compound  case  theory  remark  computed band gap (counting any defect levels) [eV]
monoclinic HfO$_{2}$, space group P21/c, doped with lutetium (6.25% of cation sites) and containing 1.56% compensating oxygen vacancies  zero stress, one Hf$_{30}$Lu$_{2}$O$_{63}$ special quasirandom structure (SQS)  HSE06 on r2SCAN+rVV10 geometries  not checked against measurements  5.2
tetragonal P42/nmc HfO$_{2}$ with Sc and Nb substituting 6.25% and 6.25% of the cations, respectively  zero stress, one Hf$_{28}$Sc$_{2}$Nb$_{2}$O$_{64}$ special quasirandom structure (SQS)  HSE06 on r2SCAN+rVV10 geometries  not checked against measurements  4.9